First-principles data

Within PBEsol ΔSCF on r²SCAN+rVV10 geometries, a surface Hf atom (bonded to 6 O, and to O of the adsorbate; 1.1 Å below the adsorbate-free surface's top heavy atom) beside intact adsorbed RuO4 on hydroxylated (001) face of monoclinic-phase HfO$_2$ bearing 7.6 bridging OH groups per square nanometer (adsorbed at a surface density of 0.95 × 10¹⁴ per cm²) (remark: its lab check passed, but had no case like this; less sure for a transition metal in a compound) is found to have a Hf 4f7/2 core-level shift with respect to the substrate line of 0.12 eV.